* RuO2/o-Hf0.5Zr0.5O2/RuO2 stack in short circuit ((001)-oriented Pca2_1 film, O-terminated (100) electrodes), 8 cation planes thick, ordered alloy, rutile RuO2 strained to fit the film, abrupt single-domain model, polarization counted from cubic fluorite, with 1 O added for each outermost cation at its top interface, polarized toward the top interface, planes counted from the interface that the polarization points away from: r²SCAN+rVV10 (remark: not checked against measurements) out-of-plane polar offset Δz(cation–anion) at cation plane 8 0.36 Å